First-principles data

DFT-r2SCAN gives BaSiN2 (Pnma) a me* (DOS) of 1.7 m_0, a conduction-band effective DOS at room temperature of 5.4e+19 cm⁻³, an energy separation to the next conduction band of 0.43 eV, an effective mass of holes of 0.75 m_0, a hole density-of-states effective mass of 2.8 m_0 and an effective density of states at the valence band edge at room temperature of 1.2e+20 cm⁻³.

r2SCAN+U predicts that FeBa2TeO6 (I4/mmm) has a me* (DOS) of 0.34 m_0, a conduction-band effective DOS at room temperature of 5e+18 cm⁻³, a gap to the next-higher conduction band in the same spin channel of 1.38 eV, an effective mass of holes of 3.5 m_0, a hole density-of-states effective mass of 5.1 m_0 and an effective density of states at the valence band edge at room temperature of 2.9e+20 cm⁻³.

DFT-r2SCAN gives TaPtAl (F-43m) a me* (DOS) of 0.53 m_0, a conduction-band effective DOS at room temperature of 9.8e+18 cm⁻³, an energy separation to the next conduction band of 0.47 eV, an effective mass of holes of 0.34 m_0, a hole density-of-states effective mass of 3.1 m_0 and an effective density of states at the valence band edge at room temperature of 1.4e+20 cm⁻³.

DFT-r2SCAN predicts that TlTaS3 (Pnma) has a me* (DOS) of 2.1 m_0, a conduction-band effective DOS at room temperature of 7.4e+19 cm⁻³, an energy separation to the next conduction band of 0.00 eV, an effective mass of holes of 1.3 m_0, a hole density-of-states effective mass of 1.6 m_0 and an effective density of states at the valence band edge at room temperature of 5.2e+19 cm⁻³.

r2SCAN+rVV10 gives SiH2Cl2 (Fdd2) a me* (DOS) of 1.2 m_0, a conduction-band effective DOS at room temperature of 3.5e+19 cm⁻³, an energy separation to the next conduction band of 0.07 eV, an effective mass of holes of 1.7 m_0, a hole density-of-states effective mass of 1.7 m_0 and an effective density of states at the valence band edge at room temperature of 5.7e+19 cm⁻³.

DFT-r2SCAN predicts that CoRb3O2 (Pnma) has a me* (DOS) of 3.3 m_0, a conduction-band effective DOS at room temperature of 1.5e+20 cm⁻³, a gap to the next-higher conduction band in the same spin channel of 0.00 eV, a hole density-of-states effective mass of 31 m_0, an effective density of states at the valence band edge at room temperature of 4.3e+21 cm⁻³ and a valence-band separation Ev1 − Ev2 within the VBM spin channel of 0.00 eV.

r2SCAN+rVV10 gives Ba6PdS5 (C2/m) a me* (DOS) of 3.2 m_0, a conduction-band effective DOS at room temperature of 1.4e+20 cm⁻³, an energy separation to the next conduction band of 0.17 eV, an effective mass of holes of 2.1 m_0, a hole density-of-states effective mass of 5.5 m_0 and an effective density of states at the valence band edge at room temperature of 3.2e+20 cm⁻³.

r2SCAN+rVV10 gives KZnPuCl6 (P-31c) a me* (DOS) of 14 m_0, a conduction-band effective DOS at room temperature of 1.4e+21 cm⁻³, a gap to the next-higher conduction band in the same spin channel of 0.00 eV, an absolute energy difference between the majority- and minority-spin conduction band edges of 1.64 eV, a hole density-of-states effective mass of 25 m_0 and an effective density of states at the valence band edge at room temperature of 3.1e+21 cm⁻³.